At the GGA-PBEsol level, trigonal HgMn3Se3Te (P3m1) (remark: not the ground state) shows an arithmetic mean of the Voigt and Reuss shear moduli of 11.85 GPa, a Young's modulus E in the Hill approximation of 32.79 GPa, an elastic stiffness coefficient c11 of 64.72 GPa, an elastic stiffness coefficient c12 of 41.68 GPa, an elastic stiffness coefficient c13 of 37.42 GPa and an elastic stiffness coefficient c33 of 61.77 GPa.
At the SevenNet-0 (machine-learned potential) level, FePt4Ni2Pd (Pm) shows an arithmetic mean of the Voigt and Reuss shear moduli of 59.37 GPa, a Young's modulus E in the Hill approximation of 163.9 GPa, a Poisson's ratio (Voigt–Reuss–Hill average) of 0.381, a polycrystalline P-wave velocity of 4.405 km s⁻¹, a speed of sound (shear waves, polycrystal) of 1.934 km s⁻¹ and an elastic-constant Debye temperature TD of 270.6 K.
According to MACE-MPA-0 (machine-learned potential), rhombohedral AgRh2CoAl4 (R-3m) has an arithmetic mean of the Voigt and Reuss shear moduli of 60.24 GPa, a Young's modulus E in the Hill approximation of 160.8 GPa, an elastic stiffness coefficient c11 of 273.5 GPa, an elastic stiffness coefficient c12 of 125.0 GPa, an elastic stiffness coefficient c13 of 108.3 GPa and an elastic stiffness coefficient c33 of 237.8 GPa.
According to PET-OMat-S (machine-learned potential), tetragonal Pt8Ni (I4/mmm) has an arithmetic mean of the Voigt and Reuss shear moduli of 53.53 GPa, a Young's modulus E in the Hill approximation of 148.9 GPa, an elastic stiffness coefficient c11 of 313.3 GPa, an elastic stiffness coefficient c12 of 164.1 GPa, an elastic stiffness coefficient c13 of 206.0 GPa and an elastic stiffness coefficient c33 of 267.5 GPa.
According to GGA-PBEsol, In3AlSb2As2 (P3m1) has an arithmetic mean of the Voigt and Reuss shear moduli of 23.45 GPa, a Young's modulus E in the Hill approximation of 61.00 GPa, an elastic stiffness coefficient c11 of 83.73 GPa, an elastic stiffness coefficient c12 of 38.49 GPa, an elastic stiffness coefficient c13 of 27.92 GPa and an elastic stiffness coefficient c33 of 102.3 GPa.
At the GFN1-xTB (tight binding) level, PtCu6 (R-3) shows an arithmetic mean of the Voigt and Reuss shear moduli of 19.67 GPa, a Young's modulus E in the Hill approximation of 54.86 GPa, an elastic stiffness coefficient c11 of 119.7 GPa, an elastic stiffness coefficient c12 of 73.33 GPa, an elastic stiffness coefficient c13 of 67.35 GPa and an elastic stiffness coefficient c33 of 121.7 GPa.
According to MACE-MPA-0 (machine-learned potential), monoclinic Ba2InSnAs (P2_1/m) has an arithmetic mean of the Voigt and Reuss shear moduli of 16.22 GPa, a Young's modulus E in the Hill approximation of 40.45 GPa, a Poisson's ratio (Voigt–Reuss–Hill average) of 0.247, a polycrystalline P-wave velocity of 2.979 km s⁻¹, a speed of sound (shear waves, polycrystal) of 1.727 km s⁻¹ and an elastic-constant Debye temperature TD of 173.4 K.
At the PET-OMat-S+D3(BJ) (machine-learned potential) level, ZrSnTe4 (Cmc21) shows an arithmetic mean of the Voigt and Reuss shear moduli of 19.49 GPa, a Young's modulus E in the Hill approximation of 48.53 GPa and a Poisson's ratio (Voigt–Reuss–Hill average) of 0.245.
According to PET-OMAD-S (machine-learned potential), tetragonal Y2In2Ge2N (I4/mmm) has an arithmetic mean of the Voigt and Reuss shear moduli of 38.82 GPa, a Young's modulus E in the Hill approximation of 99.65 GPa, an elastic stiffness coefficient c11 of 129.3 GPa, an elastic stiffness coefficient c12 of 48.39 GPa, an elastic stiffness coefficient c13 of 39.89 GPa and an elastic stiffness coefficient c33 of 180.8 GPa.
At the PET-OMat-S (machine-learned potential) level, BaNi3O4 (Cmmm) (remark: not the ground state) shows an arithmetic mean of the Voigt and Reuss shear moduli of 42.16 GPa, a Young's modulus E in the Hill approximation of 105.4 GPa, a Poisson's ratio (Voigt–Reuss–Hill average) of 0.250, a polycrystalline P-wave velocity of 4.915 km s⁻¹, a speed of sound (shear waves, polycrystal) of 2.838 km s⁻¹ and an elastic-constant Debye temperature TD of 380.6 K.
According to GGA-PBEsol, tetragonal NiCo6Ag (P4/mmm) has an arithmetic mean of the Voigt and Reuss shear moduli of 97.35 GPa, a Young's modulus E in the Hill approximation of 253.6 GPa, an elastic stiffness coefficient c11 of 290.1 GPa, an elastic stiffness coefficient c12 of 181.6 GPa, an elastic stiffness coefficient c13 of 171.2 GPa and an elastic stiffness coefficient c33 of 296.3 GPa.
At the SevenNet-l3i5 (machine-learned potential) level, Mn4C (Pm-3m) shows an arithmetic mean of the Voigt and Reuss shear moduli of 69.76 GPa, a Young's modulus E in the Hill approximation of 165.5 GPa, an elastic stiffness coefficient c11 of 313.0 GPa, an elastic stiffness coefficient c12 of -24.68 GPa, an elastic stiffness coefficient c44 of 34.86 GPa and a Poisson's ratio (Voigt–Reuss–Hill average) of 0.186.